First-principles data

gas-phase protolysis Mo(N(CH3)2)4 + (CH3)2NNH2 → Mo(CH3N(CH3)NH)(N(CH3)2)3 + HN(CH3)2 | transition-state theory with Eckart tunneling on PBE0-D3(BJ)//ωB97X-D3(BJ) (remark: the same calculation in ωB97M-V missed its lab check on rates; part of the path wasn't followed, so the barrier may be higher) | log10 of the high-pressure-limit rate constant (cm³ molecule⁻¹ s⁻¹) at 100 °C -24.6 | log10 of the high-pressure-limit rate constant (cm³ molecule⁻¹ s⁻¹) at 200 °C -22.8 | log10 of the high-pressure-limit rate constant (cm³ molecule⁻¹ s⁻¹) at 300 °C -21.6 | log10 of the high-pressure-limit rate constant (cm³ molecule⁻¹ s⁻¹) at 400 °C -20.7
gas-phase protolysis Pt(CH3)2(cod) + H2O2 → Pt(CH3)(OOH)(cod) + CH4, cod: 1,5-cyclooctadiene | transition-state theory with Eckart tunneling on PBE0-D3(BJ)//ωB97X-D3(BJ) (remark: the same calculation in ωB97M-V missed its lab check on rates) | log10 of the high-pressure-limit rate constant (cm³ molecule⁻¹ s⁻¹) at 100 °C -28.8 | log10 of the high-pressure-limit rate constant (cm³ molecule⁻¹ s⁻¹) at 200 °C -25.9 | log10 of the high-pressure-limit rate constant (cm³ molecule⁻¹ s⁻¹) at 300 °C -23.9 | log10 of the high-pressure-limit rate constant (cm³ molecule⁻¹ s⁻¹) at 400 °C -22.5
gas-phase oxidative addition of CH3CH2I to CuI to form Cu(C2H5)I2 | transition-state theory with Eckart tunneling on ωB97M-V//ωB97X-D3(BJ) (remark: this method missed its lab check on rates; needs a change of spin, so may be far slower; may be far slower at low pressure; a path in another spin may be far faster; backside and radical paths weren't searched) | log10 k_HPL (triplet pathway, T = 100 °C, k in cm³/molecule/s) -42.4 | log10 k_HPL (triplet pathway, T = 200 °C, k in cm³/molecule/s) -36.2 | log10 k_HPL (triplet pathway, T = 300 °C, k in cm³/molecule/s) -32.1 | log10 k_HPL (triplet pathway, T = 400 °C, k in cm³/molecule/s) -29.2
reaction of WBr3F2 with HF to form WBr2F3 and HBr in the gas phase | transition-state theory with Eckart tunneling on PW6B95-D3(BJ)//ωB97X-D3(BJ) (remark: the same calculation in ωB97M-V missed its lab check on rates; overstated, as the saddle lies below the reactants; strong spin-orbit coupling is left out) | log10 of the high-pressure-limit rate constant (cm³ molecule⁻¹ s⁻¹) at 100 °C -12.2 | log10 of the high-pressure-limit rate constant (cm³ molecule⁻¹ s⁻¹) at 200 °C -12.4 | log10 of the high-pressure-limit rate constant (cm³ molecule⁻¹ s⁻¹) at 300 °C -12.5 | log10 of the high-pressure-limit rate constant (cm³ molecule⁻¹ s⁻¹) at 400 °C -12.6
reaction of MoF5 with N2H4 to form Mo(NH2NH)F4 and HF in the gas phase | transition-state theory with Eckart tunneling on CCSD(T)//ωB97X-D3(BJ) (remark: the same calculation in ωB97M-V missed its lab check on rates; overstated, as the saddle lies below the reactants; its basis overbinds saddles with such heavy atoms, so the barrier is probably too low) | log10 of the high-pressure-limit rate constant (cm³ molecule⁻¹ s⁻¹) at 100 °C -9.6 | log10 of the high-pressure-limit rate constant (cm³ molecule⁻¹ s⁻¹) at 200 °C -10.4 | log10 of the high-pressure-limit rate constant (cm³ molecule⁻¹ s⁻¹) at 300 °C -11.2 | log10 of the high-pressure-limit rate constant (cm³ molecule⁻¹ s⁻¹) at 400 °C -11.7
gas-phase abstraction Ru(CH2CHCH2)2(cod) + OH → Ru(cyclo[CH2CH2CHCHCH2CHCHCH])(CH2CHCH2)2 + H2O, cod: 1,5-cyclooctadiene | transition-state theory with Eckart tunneling on r2SCAN-D4//ωB97X-D3(BJ) (remark: not checked against measurements; overstated, as the saddle lies below the reactants) | log10 of the high-pressure-limit rate constant (cm³ molecule⁻¹ s⁻¹) at 100 °C -9.3 | log10 of the high-pressure-limit rate constant (cm³ molecule⁻¹ s⁻¹) at 200 °C -9.5 | log10 of the high-pressure-limit rate constant (cm³ molecule⁻¹ s⁻¹) at 300 °C -9.8 | log10 of the high-pressure-limit rate constant (cm³ molecule⁻¹ s⁻¹) at 400 °C -10.1
reaction of W(NH2)Cl5 with NH3 to form W(NH2)2Cl4 and HCl in the gas phase | transition-state theory with Eckart tunneling on PBE0-D3(BJ)//ωB97X-D3(BJ) (remark: the same calculation in ωB97M-V missed its lab check on rates) | log10 of the high-pressure-limit rate constant (cm³ molecule⁻¹ s⁻¹) at 100 °C -18.1 | log10 of the high-pressure-limit rate constant (cm³ molecule⁻¹ s⁻¹) at 200 °C -17.3 | log10 of the high-pressure-limit rate constant (cm³ molecule⁻¹ s⁻¹) at 300 °C -16.8 | log10 of the high-pressure-limit rate constant (cm³ molecule⁻¹ s⁻¹) at 400 °C -16.3
the gas-phase insertion Si(CH3)4 + SiCl2 → CH3Si(CH3)2SiCl2CH3 | transition-state theory with Eckart tunneling on PBE0-D3(BJ)//ωB97X-D3(BJ) (remark: the same calculation in ωB97M-V missed its lab check on rates; may be far slower at low pressure) | log10 of the high-pressure-limit rate constant (cm³ molecule⁻¹ s⁻¹) at 100 °C -27.4 | log10 of the high-pressure-limit rate constant (cm³ molecule⁻¹ s⁻¹) at 200 °C -24.8 | log10 of the high-pressure-limit rate constant (cm³ molecule⁻¹ s⁻¹) at 300 °C -23.0 | log10 of the high-pressure-limit rate constant (cm³ molecule⁻¹ s⁻¹) at 400 °C -21.8
gas-phase reaction Mo(cyclo[CH2CHCHCHCHCHCH])(CO)2 + Si(NH2)(OSiH3)3 → MoH(NHSi(OSiH3)3)(cyclo[CH2CHCHCHCHCHCH])(CO)2, second reactant: a molecular model of an amino group on oxide; surface modeled: silicon oxynitride | transition-state theory with Eckart tunneling on PW6B95-D3(BJ)//ωB97X-D3(BJ) (remark: not checked against measurements) | log10 of the high-pressure-limit rate constant (cm³ molecule⁻¹ s⁻¹) at 100 °C -19.0 | log10 of the high-pressure-limit rate constant (cm³ molecule⁻¹ s⁻¹) at 200 °C -18.7 | log10 of the high-pressure-limit rate constant (cm³ molecule⁻¹ s⁻¹) at 300 °C -18.5 | log10 of the high-pressure-limit rate constant (cm³ molecule⁻¹ s⁻¹) at 400 °C -18.3
reaction of Pt(CH3)I(CO)2 with HI to form PtI2(CO)2 and CH4 in the gas phase | transition-state theory with Eckart tunneling on ωB97M-V//ωB97X-D3(BJ) (remark: this method missed its lab check on rates) | log10 of the high-pressure-limit rate constant (cm³ molecule⁻¹ s⁻¹) at 100 °C -26.8 | log10 of the high-pressure-limit rate constant (cm³ molecule⁻¹ s⁻¹) at 200 °C -24.0 | log10 of the high-pressure-limit rate constant (cm³ molecule⁻¹ s⁻¹) at 300 °C -22.2 | log10 of the high-pressure-limit rate constant (cm³ molecule⁻¹ s⁻¹) at 400 °C -20.9
gas-phase oxygen transfer Cu(hfac) + N2O → CuO(hfac) + N2, hfac: hexafluoroacetylacetonate | transition-state theory with Eckart tunneling on PW6B95-D3(BJ)//ωB97X-D3(BJ) (remark: the same calculation in ωB97M-V missed its lab check on rates; spin-contaminated; part of the path wasn't followed, so the barrier may be higher; needs a change of spin, so may be far slower; a far lower saddle may exist) | log10 of the singlet-channel high-pressure limiting rate coefficient in cm³ molecule⁻¹ s⁻¹ at 100 °C -25.8 | log10 of the singlet-channel high-pressure limiting rate coefficient in cm³ molecule⁻¹ s⁻¹ at 200 °C -23.1 | log10 of the singlet-channel high-pressure limiting rate coefficient in cm³ molecule⁻¹ s⁻¹ at 300 °C -21.2 | log10 of the singlet-channel high-pressure limiting rate coefficient in cm³ molecule⁻¹ s⁻¹ at 400 °C -19.9
gas-phase oxidative addition of HBr to Rh(CH2CHCH2)(CO)2 to form RhH(CH2CHCH2)Br(CO)2 | transition-state theory with Eckart tunneling on PW6B95-D3(BJ)//ωB97X-D3(BJ) (remark: the same calculation in ωB97M-V missed its lab check on rates; may be far slower at low pressure) | log10 of the high-pressure-limit rate constant (cm³ molecule⁻¹ s⁻¹) at 100 °C -20.5 | log10 of the high-pressure-limit rate constant (cm³ molecule⁻¹ s⁻¹) at 200 °C -19.0 | log10 of the high-pressure-limit rate constant (cm³ molecule⁻¹ s⁻¹) at 300 °C -18.0 | log10 of the high-pressure-limit rate constant (cm³ molecule⁻¹ s⁻¹) at 400 °C -17.3
gas-phase ligand exchange MoO2F2 + (CH3)2NNH2 → MoO2(CH3N(CH3)NH)F + HF | transition-state theory with Eckart tunneling on CCSD(T)//ωB97X-D3(BJ) (remark: the same calculation in ωB97M-V missed its lab check on rates; its basis overbinds saddles with such heavy atoms, so the barrier is probably too low) | log10 of the high-pressure-limit rate constant (cm³ molecule⁻¹ s⁻¹) at 100 °C -14.2 | log10 of the high-pressure-limit rate constant (cm³ molecule⁻¹ s⁻¹) at 200 °C -14.5 | log10 of the high-pressure-limit rate constant (cm³ molecule⁻¹ s⁻¹) at 300 °C -14.6 | log10 of the high-pressure-limit rate constant (cm³ molecule⁻¹ s⁻¹) at 400 °C -14.7
the gas-phase oxidative addition MoCp2 + GeH4 → MoH(GeH3)Cp2 | transition-state theory with Eckart tunneling on ωB97M-V//ωB97X-D3(BJ) (remark: this method missed its lab check on rates; spin-contaminated; needs a change of spin, so may be far slower; another path, which needs no crossing of spins, may set the rate; may be far slower at low pressure) | log10 of the singlet-channel high-pressure limiting rate coefficient in cm³ molecule⁻¹ s⁻¹ at 100 °C -17.7 | log10 of the singlet-channel high-pressure limiting rate coefficient in cm³ molecule⁻¹ s⁻¹ at 200 °C -16.6 | log10 of the singlet-channel high-pressure limiting rate coefficient in cm³ molecule⁻¹ s⁻¹ at 300 °C -15.9 | log10 of the singlet-channel high-pressure limiting rate coefficient in cm³ molecule⁻¹ s⁻¹ at 400 °C -15.4
gas-phase reaction Co(acac)2 + CH3 → Co(CH3C(O)CHC(CH2)O)(acac) + CH4, acac: acetylacetonate | transition-state theory with Eckart tunneling on ωB97M-V//ωB97X-D3(BJ) (remark: not checked against measurements) | log10 of the high-pressure-limit rate constant (cm³ molecule⁻¹ s⁻¹) at 100 °C -17.6 | log10 of the high-pressure-limit rate constant (cm³ molecule⁻¹ s⁻¹) at 200 °C -16.7 | log10 of the high-pressure-limit rate constant (cm³ molecule⁻¹ s⁻¹) at 300 °C -16.0 | log10 of the high-pressure-limit rate constant (cm³ molecule⁻¹ s⁻¹) at 400 °C -15.5
SiF2(CH2CH3)2 + Zn(C2H5)2 → SiF(CH2CH3)3 + Zn(C2H5)F (gas-phase ligand exchange) | transition-state theory with Eckart tunneling on r2SCAN-D4//ωB97X-D3(BJ) (remark: not checked against measurements) | log10 of the high-pressure-limit rate constant (cm³ molecule⁻¹ s⁻¹) at 100 °C -31.2 | log10 of the high-pressure-limit rate constant (cm³ molecule⁻¹ s⁻¹) at 200 °C -28.1 | log10 of the high-pressure-limit rate constant (cm³ molecule⁻¹ s⁻¹) at 300 °C -26.1 | log10 of the high-pressure-limit rate constant (cm³ molecule⁻¹ s⁻¹) at 400 °C -24.6